Calculated properties

compound; space group; system; method; remark; γ_surf [J/m^2]
double perovskite Mn2CrSbO6; -; (10-2) surface plane; r²SCAN+U; -; 1.32
Fe5Ge2B; I4/mcm; (101) surface; r²SCAN; -; 1.34
HfRuGa; No. 189; (11-21) surface plane; r²SCAN; -; 1.85
Sc2RuIn; No. 225; (331) surface plane; r²SCAN; -; 1.38
WReCoB2; Imm2; (013) surface, no spin; r²SCAN; -; 3.43
Ca3Zr2O7; No. 63; (100) surface plane; r²SCAN; perhaps lowered by a distortion; 1.16
In2BiTe; R-3m; (10-17) surface; r²SCAN+rVV10; -; 0.48
ZrPtGe; No. 62; (101) surface plane; r²SCAN; -; 1.86